Computed values

Compound, Symmetry, Method, Result
Ca2Pd4AgSb3, P-4m2, r2SCAN meta-GGA, ρλ figure of merit along the worst transport axis 26.0 ×10⁻¹⁶ Ω m²
tetragonal Sr2Mg4AgAu3, #115, r2SCAN meta-GGA, ρλ figure of merit along the worst transport axis 24.4 ×10⁻¹⁶ Ω m²
rhombohedral Sc2SnS, #160, r2SCAN meta-GGA, ρλ figure of merit along the worst transport axis 21.5 ×10⁻¹⁶ Ω m²
tetragonal Sr2InBiN, #123, r²SCAN+rVV10, ρλ figure of merit along the worst transport axis 84.0 ×10⁻¹⁶ Ω m²
tetragonal UCu2Ge2, #139, r2SCAN meta-GGA, ρλ figure of merit along the worst transport axis 30.7 ×10⁻¹⁶ Ω m²
Ba2CuAl, Amm2, r2SCAN meta-GGA, ρλ figure of merit along the worst transport axis 54.6 ×10⁻¹⁶ Ω m²
tetragonal MnCo3, #123, r2SCAN meta-GGA, ρλ figure of merit along the worst transport axis 11.7 ×10⁻¹⁶ Ω m²; current spin polarisation P 72 %
ScZrMnSi2, C2/m, r2SCAN meta-GGA, ρλ figure of merit along the worst transport axis 59.9 ×10⁻¹⁶ Ω m²
orthorhombic Ca3Zn11, #71, r2SCAN meta-GGA, ρλ figure of merit along the worst transport axis 19.1 ×10⁻¹⁶ Ω m²
tetragonal Sr2Cu4Ga3Sn, #115, r2SCAN meta-GGA, ρλ figure of merit along the worst transport axis 62.1 ×10⁻¹⁶ Ω m²
orthorhombic La3Pt, #63, r2SCAN meta-GGA, ρλ figure of merit along the worst transport axis 19.6 ×10⁻¹⁶ Ω m²; current spin polarisation P -7 %
orthorhombic Ir2TaSi, #63, r2SCAN meta-GGA, ρλ figure of merit along the worst transport axis 24.8 ×10⁻¹⁶ Ω m²
tetragonal Ti9ZnBi2, #123, r2SCAN meta-GGA, ρλ figure of merit along the worst transport axis 46.2 ×10⁻¹⁶ Ω m²
tetragonal MoNi5Zn4, #123, r2SCAN meta-GGA, ρλ figure of merit along the worst transport axis 11.9 ×10⁻¹⁶ Ω m²
orthorhombic Sc4GaSbO, #63, r2SCAN meta-GGA, ρλ figure of merit along the worst transport axis 32.2 ×10⁻¹⁶ Ω m²; current spin polarisation P 20 %
tetragonal BaAgAu2In, #119, r2SCAN meta-GGA, ρλ figure of merit along the worst transport axis 22.1 ×10⁻¹⁶ Ω m²